DFT results

## Mg$_{2}$ZnS$_{3}$ (space group Immm, No. 71), neutral zinc self-interstitial, 30-atom cell, from the pure elements
r2SCAN+D3(BJ) results
remark: doubtful: it includes the strain energy of another functional's geometry
ΔE$_{f}$: 2.29 eV

## SbTe$_{2}$I (space group Pmma, No. 51), neutral antimony vacancy, 32-atom cell, from the pure elements
r2SCAN+D3(BJ) results
remark: doubtful: it includes the strain energy of another functional's geometry
ΔE$_{f}$: 0.93 eV

## CdHgS2 (space group P3m1), neutral S vacancy (site 5 of 6), 36-atom cell, from the pure elements
revPBE results
remark: doubtful: it includes the strain energy of another functional's geometry
ΔE$_{f}$: 1.20 eV

## Pd$_{2}$Au (space group Immm, No. 71), neutral gold vacancy, 27-atom cell, Au-rich
DFT-r2SCAN results
remark: doubtful: it includes the strain energy of another functional's geometry
ΔE$_{f}$: 1.33 eV